DFT results

With a fit to the RPA's screening (on r2SCAN's bands), we obtain for Mg3CdTe4 (P-43m, cubic) a range-separation parameter of 1.10 Å⁻¹.

Calculations on palmierite-type lead(II) orthovanadate with a fit to the RPA's screening (on r2SCAN's bands) yield a range-separation parameter of 1.33 Å⁻¹.